{"formula": "indium monoantimonide (InSb)", "case": "point defect Ru(i)", "xc": "HSE06", "remark": "the guest may have taken a host atom's site", "d_min(Ru–Sb), q = +1 [Å]": 2.61, "d_min(Ru–In), q = 0 [Å]": 2.60}